DFT results

## Au4In3Sb2Sn3 (No. 160)
GGA-PBEsol results
E_form: -0.14 eV per atom

## AlTiZn (No. 194), uniaxial [1-100] strain of +2%, laterally clamped
HSE results
remark: doubtful
mean density of states in a window of roughly ±0.2 eV centred on EF: 0.206 states/eV per atom

## Ti3S5Te (P31m), on the lattice of Hf3S5Te
SG4 results
remark: doubtful: the gap is so narrow that the bands may be inverted
direction-averaged hole mass mh (harmonic mean): 0.771 m_0

## C15 Fe2Zr (No. 227), (001) biaxial strain, ε = -0.5%
EAM (force field) results
strain energy: 0.738 meV atom⁻¹
average in-plane stress (tensile positive): -1.733 GPa

## NbNi2 (No. 71)
SOGGA results
lowest q = 0 optical phonon frequency ν_opt (minus sign if imaginary): 172.2 1/cm

## NiZn7 (No. 225)
BEEF-vdW results
calculated energy band gap: 0.00 eV

## HfO4V (No. 119)
GGA-PBEsol results
V/N: 12.2 Å³/atom

## CaCdOS (P63mc), +0.5% uniaxial strain along [0001]
GGA-PBEsol results
direction-averaged hole mass mh (harmonic mean): 0.496 m_0
strain energy: 0.106 meV atom⁻¹
uniaxial tensile stress (negative in compression): 0.391 GPa

## CdHgSeTe (P4/nmm)
LDA results
calculated energy band gap: 0.00 eV

## N2OSe3 (No. 9)
PBEsol+D3(BJ) results
remark: doubtful
electron effective mass: 2.69 m_0

## InAlTe2 (Cm)
PET-OMAD-S (machine-learned potential) results
remark: doubtful: the cell is unstable against strain in DFT
modulus of rigidity (Hill average): 13.33 GPa
VRH Young's modulus: 33.33 GPa
isotropic Poisson ratio (VRH): 0.250
polycrystalline P-wave velocity: 2.676 km/s
polycrystalline transverse sound velocity: 1.545 km/s
elastic Debye temperature θD: 165.2 K

## V4Mo3Ir (P4/mmm)
GGA-PBEsol results
mean density of states in a window of roughly ±0.2 eV centred on EF: 0.880 states/eV per atom